Computed values

Within DFT (PBEsol), ordered InP0.75As0.25 (R-3m) is found to have a frequency of the lowest Γ-point optical mode (negative values denote imaginary frequencies) of 63.08 cm^-1.

Within DFT (PBEsol), V3Al (Pm-3n) is found to have a frequency of the lowest Γ-point optical mode (negative values denote imaginary frequencies) of 40.14 cm^-1.

Within DFT (PBEsol), NbV2Rh3 (P4/mmm) is found to have a frequency of the lowest Γ-point optical mode (negative values denote imaginary frequencies) of 90.27 cm^-1.

Within DFT (PBEsol), WVGeSi3 (Cm) is found to have a frequency of the lowest Γ-point optical mode (negative values denote imaginary frequencies) of 167.1 cm^-1, a total EPC strength λ of 0.193 and an electron MFP at 300 K of 11.54 nm.

TiGe2O6 (P-31m) was studied in WC, where its frequency of the lowest Γ-point optical mode (negative values denote imaginary frequencies) equals 144.1 cm^-1.

Hf2NbSb (P4/mmm) was studied in hybrid DFT (HSE06), where its frequency of the lowest Γ-point optical mode (negative values denote imaginary frequencies) equals 102.6 cm^-1.

Within PET-OMAD-S (machine-learned potential), YPd4CuGa2 (P4/mmm) is found to have a frequency of the lowest Γ-point optical mode (negative values denote imaginary frequencies) of 61.70 cm^-1.

Within rVV10, Nb2SnS3Se3 (P3m1) is found to have a frequency of the lowest Γ-point optical mode (negative values denote imaginary frequencies) of 24.14 cm^-1.